formula, system, functional, remark, Al-Si Mayer bond order (additional bond between the two reactants), total Hirshfeld charge on the first reactant's atoms [e]
the transition state of the gas-phase reaction Al(CH3CH(CH3)O)(CH3)2 + Si(OH)3(Si(OH)3) → Al(CH3CH(CH3)O)(Si(OH)3)(CH3) + Si(OH)3(CH3), "singlet path, step 2 of 2; second reactant: a molecular model of an oxygen vacancy, which is an Si-Si bond; surface modeled: silica", ωB97X-D3(BJ), "another of the model's groups binds in the highest saddle, which may lie too low", 0.12, -0.13